First-principles data

Calculations on Cs2NaCrI6 (P-3m1) with HSE06 yield a theoretical lowest direct bandgap of 2.07 eV and a theoretical SOC-corrected band gap of 1.87 eV.
Calculations on CdCaK2P2 (Ibam, #72) with HSE06 yield a theoretical lowest direct bandgap of 2.07 eV and a theoretical SOC-corrected band gap of 1.82 eV.
Calculations on AgBiOTe (P4/nmm) with HSE06 yield a theoretical lowest direct bandgap of 0.96 eV, a theoretical SOC-corrected band gap of 0.37 eV and a theoretical SOC-corrected minimum direct gap of 0.51 eV.
Calculations on VLi2RbS4 (Ama2, #40) with HSE06 yield a theoretical lowest direct bandgap of 2.54 eV and a theoretical SOC-corrected band gap of 2.50 eV.
With HSE06, we obtain for KLa(SO4)2·H2O (P3_221, #154) a theoretical lowest direct bandgap of 7.66 eV and a theoretical SOC-corrected band gap of 7.58 eV.
With r2SCAN, we obtain for TlAlB2O6 (R-3, #148) a theoretical lowest direct bandgap of 3.14 eV and a theoretical SOC-corrected band gap of 2.90 eV.
Calculations on barium cobalt niobate (P-3m1, #164) with HSE06 yield a theoretical lowest direct bandgap of 3.52 eV.
With HSE06, we obtain for NbEu2Li3N4 (C2/c, #15) a theoretical lowest direct bandgap of 1.79 eV.